Simulation summary

RPBE ΔSCF on r2SCAN+rVV10 geometries run on clean Mo(110), surface Mo atom (bonded to 10 Mo, and to Mo and Cl of the adsorbate; 0.1 Å above the adsorbate-free surface's top heavy atom; one of 2 alike) beside reacted MoOCl4 (split into ClMoO (on Mo) and 3 × Cl (on Mo)), surface coverage 0.89 nm⁻² (remark: its lab check passed, but had no case like this; other products may be lower) finished: molybdenum 3d5/2 electron binding energy below the Fermi level after calibration against a single experimental peak = 227.83 eV, Mo 3d5/2 core-level shift with respect to the substrate line = -0.07 eV
r2SCAN ΔSCF on r2SCAN+rVV10 geometries run on amorphous HfO2 with 6.7 OH per nm², Mo atom (in Cl4MoO; bonded to O and 4 Cl, and to O of the surface) of reacted MoOCl4 (split into Cl3MoO (on O) and Cl (on Hf)), coverage 0.84 per nm² (remark: its lab check passed, but had no case like this; one small patch, and a learned potential made the glass; its calibration, in a metal, may not carry over; other products may be lower; less sure, as electrons probably drifted into a level that the hole pulls down; functionals disagree widely; less sure for a transition metal in a compound) finished: binding energy E_b of the molybdenum 3d5/2 level with respect to the vacuum level of the surface without adsorbates (calibrated to one measured line) = 237.31 eV